Computed values

| formula | symmetry | system | functional | remark | result |
|---|---|---|---|---|---|
| SiTe2 | No. 122 | -1.6% uniaxial deformation along [001] | r2SCAN | without LO-TO splitting | highest Γ-point phonon frequency 379 1/cm |
| ordered Mg0.75Hg0.25Te | No. 215 | - | PBEsol | - | computed electronic band gap 1.15 eV |
| YAu | No. 194 | - | HSE06 | doubtful | average Fermi velocity 5.707 10⁵ m/s |
| hcp Ca | - | - | TPSS | doubtful | density of states within about 0.2 eV of the Fermi energy 1.233 states/eV per atom |